r²SCAN predicts that Mg2Cu3Zn (R-3m) has an E_f of -0.2 eV/atom.
r2SCAN+rVV10 gives ZrSeS (P2/m) a density ρ of 4.69 g/cm^3, a ΔE vs. competing phases of 46 meV atom⁻¹ and a crystal binding energy relative to isolated atoms of 5.56 eV/atom.
r²SCAN predicts that NpOS (P4/nmm) has an E_f of -2.8 eV/atom.
GGA-PBEsol predicts that the Re-Sn compound Re53Sn (R32) has a V/N of 15 Å3/atom.
HSE gives Ba2AlSbO6 (Fm-3m) a calculated smallest direct gap of 3.27 eV.
GGA-PBEsol predicts that barium nickel arsenide (BaNiAs) (Cmce) has a magnetic moment per atom of 0.0 μ_B/atom.
r2SCAN+rVV10 predicts that the Ta-Bi compound Ta6Bi (P4/nmm) has a magnetic moment per atom of 0.0 μ_B/atom.
r²SCAN gives a neutral O vacancy (V(O)) in Ac2(AsO3)(AsO4) (Pm) a change in net magnetic moment per vacancy of 0.00 Bohr magnetons.
r²SCAN gives gadolinium titanium arsenide (GdTiAs) (I4/mmm) a V/N of 21 Å3/atom.
r²SCAN predicts that sodium aluminum titanium oxide (NaAlTi2O6) (R-3) has a density ρ of 3.79 g/cm^3, a ΔE vs. competing phases of 47 meV atom⁻¹ and a crystal binding energy relative to isolated atoms of 6.21 eV/atom.
r²SCAN gives the Nd-Cd-Sn compound NdCdSn (Pnma) (remark: 4f levels left out) a calculated electronic band gap of 0.0 eV.
r²SCAN predicts that the H interstitial (H(i)) in Zr-Ni-Al compound ZrNi2Al5 (I4/mmm) has a H–host binding energy for a single guest atom of -0.56 eV, a relaxation volume of one H interstitial of 2.5 Å3 and a difference in total cell magnetic moment (with minus without one interstitial H atom) of 0.00 Bohr magnetons.
r²SCAN gives ordered Ba0.5Ca0.5O (R-3m) a magnetic moment per atom of 0.0 μ_B/atom.
GGA-PBE predicts that the (112) surface of SrAg2Ge2 (I4/mmm) has a work function φ of 4.0 eV.
r2SCAN+rVV10 gives ordered Ba0.5Sr0.5ZrO3 (Fm-3m) a density ρ of 5.78 g/cm^3, a ΔE vs. competing phases of 30 meV atom⁻¹ and a crystal binding energy relative to isolated atoms of 6.95 eV/atom.
HSE gives silver titanium niobium sulfide (AgTi2NbS6) (R-3) a calculated electronic band gap of 0.0 eV.